Calculated properties

PET-OMat gives hexagonal Mn-Al compound MnAl3 in P-6m2 (temperature: 1000) a thermal expansion anisotropy (α_max − α_min along the cell axes) from 300 K to 1000 K in MD with a universal potential of 6.7 ppm/K.